First-principles data

crystal & space group & functional & remark & energy of mixing from AlN and InN in the Fm-3m structure [meV/atom] \\
\hline
AlIn3N4 & Pm-3m, cubic & DFT-r2SCAN & doubtful: it includes the strain energy of another functional's geometry & 208.9 \\
Al3InN4 & Pm-3m & r2SCAN+D3(BJ) & - & 295.0 \\